Computed values

RPBE gives orthorhombic W-Ru-Os compound WRu2Os (Cmcm) (slab: large) (remark: −0.40 eV on another face) a ΔE_N* − ΔE_O* (RPBE) of -0.09 eV.